{"formula": "a free-standing (011) film of 8 cation layers cut from polar orthorhombic (Pca21) ZrO2", "case": "polar axis c, with 3 HCl taken up on each face per 38 Å² cell", "xc": "one-shot HSE06 on r2SCAN+rVV10 orbitals and geometries", "remark": "not checked against measurements; it may have no barrier to the lower form; some molecules are loosely bound and turn easily; sensitive to the arrangement of H; only metastable; the k-mesh can miss a band edge", "bulk-based EA of the positively polarized surface [eV]": 3.12, "depth of the bulk conduction band minimum below the vacuum level of the negative polar face [eV]": 4.28}
{"formula": "free-standing (010) slab of polar orthorhombic (Pca21) Hf₀.₅Zr₀.₅O₂ with 6 cation layers", "case": "c-axis polarization, alternating hafnium and zirconium planes, NH₃ uptake of 2 per 27 Å² per side", "xc": "r2SCAN+rVV10", "remark": "not checked against measurements; sensitive to the arrangement of H; the k-mesh can miss a band edge", "χ (bulk CBM, two-surface average) [eV]": -0.06}
{"formula": "substrate-free HfO₂ film 8 cation layers thick, cut parallel to the (110) plane of the monoclinic P21/c crystal", "case": "38 Å² surface cell, 1 H₂O added to each of the top and bottom faces", "xc": "one-shot HSE06 on r2SCAN+rVV10 orbitals and geometries", "remark": "not checked against measurements; sensitive to the arrangement of H; the k-mesh can miss a band edge", "χ (bulk CBM, two-surface average) [eV]": 1.90}